B6Sb [R-3m, No. 166] was studied in diffusion Monte Carlo on cohesion (with LDA's fixed nodes), where its E_coh (DMC) equals 5.55 eV/atom.
BeSiAsP [Cc] was studied in diffusion Monte Carlo on cohesion (with LDA's fixed nodes), where its E_coh (DMC) equals 3.94 eV/atom.
ScBePS [P3m1, No. 156] was studied in diffusion Monte Carlo on cohesion (with LDA's fixed nodes), where its E_coh (DMC) equals 4.67 eV/atom.
Si2O3F2 [P6mm] was studied in diffusion Monte Carlo on cohesion (with LDA's fixed nodes), where its E_coh (DMC) equals 5.99 eV/atom.
MgSc4ON4 [I4/m] was studied in diffusion Monte Carlo on cohesion (with LDA's fixed nodes), where its E_coh (DMC) equals 6.16 eV/atom.
Within diffusion Monte Carlo on cohesion (with LDA's fixed nodes), SiPN3 [Cc, No. 9] is found to have an E_coh (DMC) of 5.31 eV/atom.
Within diffusion Monte Carlo on cohesion (with LDA's fixed nodes), Cs2BaBr4 [I-42d, No. 122] is found to have an E_coh (DMC) of 3.58 eV/atom.
Within diffusion Monte Carlo on cohesion (with LDA's fixed nodes), Ba4ZrN4 [P-1, No. 2] is found to have an E_coh (DMC) of 4.60 eV/atom.
Within diffusion Monte Carlo on cohesion (with LDA's fixed nodes), CaBe4CN2 [P4/mmm] is found to have an E_coh (DMC) of 4.95 eV/atom.
Cs9(CN)2I7 [Immm, No. 71] was studied in diffusion Monte Carlo on cohesion (with LDA's fixed nodes), where its E_coh (DMC) equals 3.50 eV/atom.
Within diffusion Monte Carlo on cohesion (with LDA's fixed nodes), LiYTeSe [R3m, No. 160] is found to have an E_coh (DMC) of 4.52 eV/atom.
Within diffusion Monte Carlo on cohesion (with LDA's fixed nodes), AlSi4C4N [P3m1, No. 156] is found to have an E_coh (DMC) of 6.34 eV/atom.